Calculated properties

## formation of 2 OH* from H2O* and O* on the Rh(100) facet
r2SCAN+rVV10//rev-vdW-DF2 results
remark: not checked against measurements
reaction energy (each species adsorbed separately): -0.41 eV